Calculated properties

[DFT (r2SCAN)] FeLiSiO4 (space group C2221): largest altermagnetic band splitting = 0.15 eV, mean altermagnetic spin-splitting energy ⟨ΔE⟩ = 0.023 eV, E(lowest non-altermagnetic order) − E(lowest altermagnetic order) = 0.3 meV per magnetic atom
[DFT (r2SCAN)] AlAu3O4 (space group Cccm): net magnetization = 0.0 μ_B/atom
[DFT (r2SCAN)] W2Sc2C3 (space group C2/m), spin polarisation off: formation energy from the elements = -0.5 eV atom⁻¹
[hybrid DFT (HSE06)] GdTe2 (space group P4/nmm): computed E_gap = 0.0 eV
[DFT (r2SCAN)] HfSr3O5 (space group Fm-3m): net magnetization = 0.0 μ_B/atom
[DFT (r2SCAN)] ScAgBa2O4 (210) (space group P4/mmm): surface energy per unit area = 0.9 J/m2
[DFT (r2SCAN)] Ru2CrGa (space group Fm-3m): atomic volume = 13 Å³/atom
[DFT (r2SCAN)] GaCo6Ta (space group Fm-3m) (remark: the magnetic order is undecided): net magnetization = 0.0 μ_B/atom
[DFT (r2SCAN)] ReHfBa2N5 (space group C2/m): atomic volume = 18 Å³/atom
[r²SCAN+rVV10] RuCr2Sb6 (space group P21/c): maximum local magnetic moment = 2.74 μB, E(lowest non-FM order) − E(FM) = -103 meV per magnetic atom
[DFT (r2SCAN)] Ti3C (space group P3m1): formation energy from the elements = -0.5 eV atom⁻¹
[DFT (r2SCAN)] Cu3BaSbO5 (space group P2221): formation energy from the elements = -1.4 eV atom⁻¹